- bare W(110) surface, reaction [C4H9S]* + SiH(NMe2)3 → NMe2* + [C4H9S]SiH(NMe2)2 (SiH(NMe2)3 = tris(dimethylamino)silane) at a full inhibitor layer of butanethiol (bound by BuSH → C4H9S* + ½ H2; 6.1 per nm²), 1.48 nm² supercell: r²SCAN+rVV10 (remark: not checked against measurements; from a constrained structure, not a true saddle) transition-state energy (relative to the separated reactants) 9.37 eV, activation barrier (from the adsorbed state) 9.83 eV
- amorphous WO3, OH coverage 4.1 nm⁻² (native WOx model), reaction O-H* + Mo(PhEt)2 → O-Mo(PhEt)(PhEt·H)* (Mo(PhEt)2 = bis(ethylbenzene)molybdenum), 1.46 nm² supercell: HSE06-D3(BJ)//r²SCAN+rVV10 (remark: r2SCAN+rVV10 missed its lab check on barriers; a lower path may exist; a spin crossing wasn't calculated; its electronic state is in doubt; one patch of a glass that a learned potential made; the path was followed in a higher electronic state) transition-state energy (relative to the separated reactants) -0.76 eV
- bare TiN(100) slab, reaction [C6H5N]H* + AlHMe2 → [C6H5N]AlHMe* + CH4 (AlHMe2 = hydridodimethylaluminium) at a full inhibitor layer of aniline (bound by aniline → C6H6N* + ½ H2; 4.5 per nm²), 1.78 nm² supercell: optB88-vdW//r²SCAN+rVV10 (remark: not checked against measurements; the top may be a constrained point on the way into the layer) transition-state energy (relative to the separated reactants) 0.60 eV
- a-SiO2 with a surface OH coverage of 4.1 per nm², reaction O-H* + MoCl5 → O-MoCl4* + HCl at a full inhibitor layer of phenol (bound by phenol + OH* → C6H5O* + H2O; 4.1 per nm²), less one molecule per cell,, 1.45 nm² supercell: r²SCAN+rVV10 (remark: not checked against measurements; one patch of a glass that a learned potential made; the slab has a lower form) transition-state energy (relative to the separated reactants) 1.58 eV, activation barrier (from the adsorbed state) 2.31 eV, shift of the transition-state energy by the inhibitor (inhibited less uninhibited surface, each at its best site) 1.99 eV, reaction energy (from the separated reactants to the adsorbed products) 1.25 eV, reaction energy (from the separated reactants to the separated products) 1.05 eV
- bare Ru(0001) surface, reaction Hf(NMe2)4 → C8H23HfN4* + H* (by C-H scission; Hf(NMe2)4 = tetrakis(dimethylamido)hafnium) at a full inhibitor layer of butyl(dimethylamino)dimethylsilane (bound by SiMe2(nBu)(NMe2) → SiC8H20N* + ½ H2; 1.9 per nm²), less one molecule per cell,, 1.57 nm² supercell: r²SCAN+rVV10 (remark: not checked against measurements; a higher saddle may lie on the way; an unconfirmed saddle; the inhibitors move aside, over an unknown barrier) transition-state energy (relative to the separated reactants) -2.17 eV, activation barrier (from the adsorbed state) 0.21 eV, shift of the transition-state energy by the inhibitor (inhibited less uninhibited surface, each at its best site) 1.40 eV
- bare Cu(110), reaction HfCl4 → HfCl3* + Cl* at a full inhibitor layer of aniline (bound by aniline → C6H6N* + ½ H2; 3.7 per nm²), 1.08 nm² cell: rev-vdW-DF2//r²SCAN+rVV10 (remark: not checked against measurements; from a constrained structure, not a true saddle; the inhibitors move aside, over an unknown barrier) transition-state energy (relative to the separated reactants) 0.42 eV, activation barrier (from the adsorbed state) 0.90 eV, shift of the transition-state energy by the inhibitor (inhibited less uninhibited surface, each at its best site) 1.64 eV
- a-HfO2 with a surface OH coverage of 6.7 per nm², reaction Hf(NMe2)4 → HfC8H24N4(H)* (in which the surface's O-H bond parts, with what it took from the surface in brackets; Hf(NMe2)4 = tetrakis(dimethylamido)hafnium) at a full inhibitor layer of FC6H4NH2 (bound by FC6H4NH2 + OH* → C6H5NF* + H2O; 3.3 per nm²), less one molecule per cell,, 1.19 nm² supercell: HSE06-D3(BJ)//r²SCAN+rVV10 (remark: not checked against measurements; from a constrained structure, not a true saddle; one patch of a glass that a learned potential made) transition-state energy (relative to the separated reactants) -1.17 eV
- a-Si3N4 with 4.3 NH2/nm² and 4.3 NH/nm², reaction [C6H5O]* + HfCl4 → Cl* + [C6H5O]HfCl3 at a full inhibitor layer of phenol (bound by phenol → C6H5O* + H*; 1.7 per nm²), less one molecule per cell,, 1.16 nm² supercell: r²SCAN+rVV10 (remark: not checked against measurements; an unconfirmed saddle; its edge-sharing tetrahedra may be unusually reactive; one patch of a glass that a learned potential made; the slab has a lower form) transition-state energy (relative to the separated reactants) 0.25 eV, activation barrier (from the adsorbed state) 2.25 eV
- a-Al2O3 with a surface OH coverage of 7.2 per nm², reaction O-[C3H9Si]* + ZnEt2 → O-ZnEt* + [C3H9Si]Et (ZnEt2 = diethylzinc) at a full inhibitor layer of (dimethylamino)trimethylsilane (bound by SiMe3(NMe2) + H* → SiC3H9* + C2H7N; 2.7 per nm²), less one molecule per cell,, 1.11 nm² supercell: optB88-vdW//r²SCAN+rVV10 (remark: not checked against measurements; one patch of a glass that a learned potential made; the slab has a lower form) transition-state energy (relative to the separated reactants) 1.17 eV, activation barrier (from the adsorbed state) 2.45 eV, reaction energy (from the separated reactants to the adsorbed products) -0.24 eV, reaction energy (from the separated reactants to the separated products) 0.53 eV
- bare CoSi2(111), ending in a Si-Co-Si trilayer, reaction MoCl5 → MoCl4* + Cl*, 1.10 nm² cell: optB88-vdW//r²SCAN+rVV10 (remark: r2SCAN+rVV10 missed its lab check on barriers) transition-state energy (relative to the separated reactants) -2.28 eV
- bare W2N(001) with the tetragonal β-Mo2N structure, reaction Ru(EtCp)2 → C14H17Ru* + H* (by C-H scission, with the H going to the surface's N; Ru(EtCp)2 = bis(ethylcyclopentadienyl)ruthenium), 1.46 nm² supercell: rev-vdW-DF2//r²SCAN+rVV10 (remark: r2SCAN+rVV10 missed its lab check on barriers; crowded by its periodic images; its electronic state is in doubt; the slab has a lower form) transition-state energy (relative to the separated reactants) -1.78 eV
- bare Mo(110) surface, reaction MoO2Cl2 → MoO2Cl2* (between the inhibitors) at a full inhibitor layer of CF3C2H4SH (bound by CF3C2H4SH → C3H4SF3* + ½ H2; 5.9 per nm²), less one molecule per cell,, 1.54 nm² supercell: optB88-vdW//r²SCAN+rVV10 (remark: not checked against measurements; the reference layer relaxed to a lower form; the top may be a constrained point on the way into the layer) transition-state energy (relative to the separated reactants) 0.10 eV, activation barrier (from the adsorbed state) 0.62 eV